According to DFT-HSE06, Ti-site Zr in HfTiIr4Zn2 (P4/mmm) (sublattice concentration 1/4) (remark: doubtful: it includes the strain energy of another functional's geometry) has a ΔE_sub of 0.30 eV. According to DFT-r2SCAN, SrCaZnAs2 (Cmc21) has a ΔHf of -1.19 eV per atom. At the DFT-HSE06 level, a sheet of AgAuCl4 shows a theoretical largest Eg near the Fermi energy of 2.168 eV and a theoretical E_LUMO − E_HOMO of 2.168 eV. At the DFT-HSE06 level, IrAl3 (Cmcm) shows a theoretical energy band gap of 0.00 eV.